Computed values

1. Nb$_{3}$B$_{4}$ (space group Immm, No. 71), r2SCAN structure, axes a < b < c: r2SCAN + SOC average Fermi velocity 7.22 ×10⁵ m/s
2. Lu$_{4}$NiGa$_{12}$ (space group Im$\bar{3}$m, No. 229), r2SCAN structure: LAK average Fermi velocity 6.99 ×10⁵ m/s
3. CaIn$_{2}$ (space group P6$_{3}$/mmc, No. 194), r2SCAN structure: HSE06 average Fermi velocity 7.07 ×10⁵ m/s
4. Re$_{3}$B (space group Cmcm, No. 63), r2SCAN structure, axes a < c < b: r2SCAN + SOC average Fermi velocity 4.69 ×10⁵ m/s
5. ScAuAl (space group P$\bar{6}$2c, No. 190), r2SCAN structure: r2SCAN + SOC average Fermi velocity 4.01 ×10⁵ m/s
6. rock-salt lanthanum monoselenide (space group Fm$\bar{3}$m, No. 225), r2SCAN structure: r2SCAN + SOC (remark: without dispersion, so weakly bound layers or chains may lie too far apart) average Fermi velocity 7.49 ×10⁵ m/s
7. LaNiSi (space group I4$_{1}$md, No. 109), r2SCAN structure: LAK average Fermi velocity 3.20 ×10⁵ m/s
8. tetragonal lanthanum carbide, r2SCAN structure: PBEsol average Fermi velocity 8.03 ×10⁵ m/s
9. Pd$_{5}$SnSi (space group P4/mmm, No. 123), r2SCAN structure: LAK average Fermi velocity 7.65 ×10⁵ m/s
10. Pt3In7 (space group Im-3m), r2SCAN structure: r2SCAN average Fermi velocity 9.39 ×10⁵ m/s
11. Sc$_{2}$Ir (space group Fd$\bar{3}$m, No. 227), r2SCAN structure: r2SCAN + SOC average Fermi velocity 0.891 ×10⁵ m/s
12. Au$_{2}$PbP$_{2}$ (space group Cmcm, No. 63), r2SCAN structure, axes a < c < b: r2SCAN average Fermi velocity 8.27 ×10⁵ m/s